Simulation summary

Task: estimate the BKS (force field) result for α-quartz silica.
Answer: relative energy E_rel (reference: P6422 structure) -11.43 meV per atom